DFT results

PBEsol+DMFT predicts that Cu<sub>5</sub>Mn in Cmmm, no. 65 has a max. long-lived d moment (PM state) of 3.530 Bohr magnetons and a highest instantaneous on-site magnetic moment of the d electrons of 3.660 Bohr magnetons. PBEsol+DMFT gives PtMn<sub>3</sub>N in P-4m2, no. 115 a max. long-lived d moment (PM state) of 3.092 Bohr magnetons and a highest instantaneous on-site magnetic moment of the d electrons of 3.371 Bohr magnetons. PBEsol+DMFT gives PtNiF<sub>6</sub> in R-3, no. 148 a max. long-lived d moment (PM state) of 1.901 Bohr magnetons and a highest instantaneous on-site magnetic moment of the d electrons of 1.930 Bohr magnetons. PBEsol+DMFT gives Al<sub>3</sub>NbCN<sub>3</sub> in P3m1, no. 156 a max. long-lived d moment (PM state) of 0.118 Bohr magnetons, a highest instantaneous on-site magnetic moment of the d electrons of 1.645 Bohr magnetons and a quasiparticle mass renormalization of 1.065. PBEsol+DMFT gives Ni<sub>3</sub>CuBa<sub>2</sub>P<sub>8</sub> in P-4m2, no. 115 (-2.4% uniaxial strain parallel to [110]) a max. long-lived d moment (PM state) of 0.050 Bohr magnetons, a highest instantaneous on-site magnetic moment of the d electrons of 0.976 Bohr magnetons and a quasiparticle mass renormalization of 1.123. PBEsol+DMFT predicts that CoTi<sub>7</sub> in Im-3m, no. 229 has a max. long-lived d moment (PM state) of 0.410 Bohr magnetons, a highest instantaneous on-site magnetic moment of the d electrons of 1.722 Bohr magnetons and a quasiparticle mass renormalization of 1.295. PBEsol+DMFT predicts that CrPt4 in P-1 (-3.6% biaxial strain in the (100) plane, other dimensions held) has a max. long-lived d moment (PM state) of 1.439 Bohr magnetons, a highest instantaneous on-site magnetic moment of the d electrons of 2.527 Bohr magnetons and a quasiparticle mass renormalization of 1.601. PBEsol+DMFT gives Re4Fe2PtPd3 in P4mm a max. long-lived d moment (PM state) of 1.531 Bohr magnetons and a highest instantaneous on-site magnetic moment of the d electrons of 2.169 Bohr magnetons. PBEsol+DMFT predicts that FePb in P6/mmm has a max. long-lived d moment (PM state) of 1.800 Bohr magnetons, a highest instantaneous on-site magnetic moment of the d electrons of 2.314 Bohr magnetons and a quasiparticle mass renormalization of 4.651. PBEsol+DMFT predicts that AuRuF<sub>6</sub> in P-31c, no. 163 has a max. long-lived d moment (PM state) of 2.726 Bohr magnetons and a highest instantaneous on-site magnetic moment of the d electrons of 2.916 Bohr magnetons. PBEsol+DMFT gives Nb6Fe7 in R-3m a max. long-lived d moment (PM state) of 0.677 Bohr magnetons, a highest instantaneous on-site magnetic moment of the d electrons of 1.919 Bohr magnetons and a quasiparticle mass renormalization of 1.679. PBEsol+DMFT predicts that Ta<sub>2</sub>TiGe<sub>2</sub> in P4/mbm, no. 127 has a max. long-lived d moment (PM state) of 0.089 Bohr magnetons, a highest instantaneous on-site magnetic moment of the d electrons of 1.601 Bohr magnetons and a quasiparticle mass renormalization of 1.082. PBEsol+DMFT predicts that YNi2Ge2 in I4/mmm has a max. long-lived d moment (PM state) of 0.087 Bohr magnetons, a highest instantaneous on-site magnetic moment of the d electrons of 0.987 Bohr magnetons and a quasiparticle mass renormalization of 1.221. PBEsol+DMFT predicts that Ti<sub>3</sub>SbO<sub>2</sub> in P-3m1, no. 164 (external pressure of 6 GPa) has a max. long-lived d moment (PM state) of 0.289 Bohr magnetons, a highest instantaneous on-site magnetic moment of the d electrons of 1.618 Bohr magnetons and a quasiparticle mass renormalization of 1.347. PBEsol+DMFT gives FeIr3 in Pm-3m (remark: not the ground state) a max. long-lived d moment (PM state) of 0.763 Bohr magnetons, a highest instantaneous on-site magnetic moment of the d electrons of 2.022 Bohr magnetons and a quasiparticle mass renormalization of 1.379. PBEsol+DMFT predicts that NiCo<sub>7</sub> in I4/mmm, no. 139 has a max. long-lived d moment (PM state) of 1.288 Bohr magnetons, a highest instantaneous on-site magnetic moment of the d electrons of 1.754 Bohr magnetons and a quasiparticle mass renormalization of 3.982. PBEsol+DMFT predicts that V3ReS6Se2 in Imm2 (on the lattice of Ta3ReS6Se2) has a max. long-lived d moment (PM state) of 0.626 Bohr magnetons, a highest instantaneous on-site magnetic moment of the d electrons of 1.873 Bohr magnetons and a quasiparticle mass renormalization of 1.629. PBEsol+DMFT gives Zr2Co3NiSi4 in P-4m2 a max. long-lived d moment (PM state) of 0.355 Bohr magnetons, a highest instantaneous on-site magnetic moment of the d electrons of 1.383 Bohr magnetons and a quasiparticle mass renormalization of 1.365. PBEsol+DMFT gives Mn5Fe2Ni7 in P4/mmm a max. long-lived d moment (PM state) of 3.556 Bohr magnetons and a highest instantaneous on-site magnetic moment of the d electrons of 3.705 Bohr magnetons. PBEsol+DMFT predicts that SrNiS2O in Cmcm has a max. long-lived d moment (PM state) of 1.062 Bohr magnetons and a highest instantaneous on-site magnetic moment of the d electrons of 1.429 Bohr magnetons. PBEsol+DMFT predicts that Hf2Ir2Co2GaAl in P-4m2 (-0.8% biaxial strain in the (001) plane) has a max. long-lived d moment (PM state) of 0.679 Bohr magnetons, a highest instantaneous on-site magnetic moment of the d electrons of 1.504 Bohr magnetons and a quasiparticle mass renormalization of 2.156. PBEsol+DMFT predicts that Ga<sub>5</sub>Fe<sub>2</sub>Ti in I4/mmm, no. 139 has a max. long-lived d moment (PM state) of 1.737 Bohr magnetons, a highest instantaneous on-site magnetic moment of the d electrons of 2.266 Bohr magnetons and a quasiparticle mass renormalization of 4.108. PBEsol+DMFT predicts that Ni<sub>3</sub>Pt<sub>5</sub>Co<sub>2</sub> in C2/m, no. 12 has a max. long-lived d moment (PM state) of 1.366 Bohr magnetons, a highest instantaneous on-site magnetic moment of the d electrons of 1.827 Bohr magnetons and a quasiparticle mass renormalization of 2.282. PBEsol+DMFT gives CuPt<sub>12</sub>Ti<sub>3</sub> in P4/mmm, no. 123 a max. long-lived d moment (PM state) of 0.045 Bohr magnetons, a highest instantaneous on-site magnetic moment of the d electrons of 1.559 Bohr magnetons and a quasiparticle mass renormalization of 1.015. PBEsol+DMFT predicts that Co<sub>6</sub>Hf<sub>2</sub>B in Fm-3m, no. 225 has a max. long-lived d moment (PM state) of 0.259 Bohr magnetons, a highest instantaneous on-site magnetic moment of the d electrons of 1.423 Bohr magnetons and a quasiparticle mass renormalization of 1.561. PBEsol+DMFT predicts that B19 AuTi martensite (+0.75% uniaxial strain parallel to [010]) has a max. long-lived d moment (PM state) of 0.592 Bohr magnetons, a highest instantaneous on-site magnetic moment of the d electrons of 1.746 Bohr magnetons and a quasiparticle mass renormalization of 1.624. PBEsol+DMFT predicts that SnNiPt<sub>3</sub>Co<sub>3</sub> in Amm2, no. 38 has a max. long-lived d moment (PM state) of 1.479 Bohr magnetons, a highest instantaneous on-site magnetic moment of the d electrons of 1.820 Bohr magnetons and a quasiparticle mass renormalization of 4.163. PBEsol+DMFT predicts that L10 PtV has a max. long-lived d moment (PM state) of 0.320 Bohr magnetons, a highest instantaneous on-site magnetic moment of the d electrons of 1.929 Bohr magnetons and a quasiparticle mass renormalization of 1.377. PBEsol+DMFT gives Al<sub>2</sub>Fe<sub>6</sub>PN in C2/m, no. 12 a max. long-lived d moment (PM state) of 1.705 Bohr magnetons, a highest instantaneous on-site magnetic moment of the d electrons of 2.326 Bohr magnetons and a quasiparticle mass renormalization of 3.459. PBEsol+DMFT predicts that WTi2S2Se4 in P3m1 has a max. long-lived d moment (PM state) of 0.057 Bohr magnetons, a highest instantaneous on-site magnetic moment of the d electrons of 1.492 Bohr magnetons and a quasiparticle mass renormalization of 1.075. PBEsol+DMFT gives Au<sub>3</sub>Co<sub>2</sub>Ti<sub>3</sub> in P-62m, no. 189 (external pressure of 4 GPa) a max. long-lived d moment (PM state) of 0.125 Bohr magnetons, a highest instantaneous on-site magnetic moment of the d electrons of 1.629 Bohr magnetons and a quasiparticle mass renormalization of 1.211. PBEsol+DMFT predicts that CuFeHf<sub>4</sub>P<sub>2</sub> in Pm, no. 6 (+2% uniaxial strain parallel to [001]) has a max. long-lived d moment (PM state) of 0.373 Bohr magnetons, a highest instantaneous on-site magnetic moment of the d electrons of 1.770 Bohr magnetons and a quasiparticle mass renormalization of 1.183.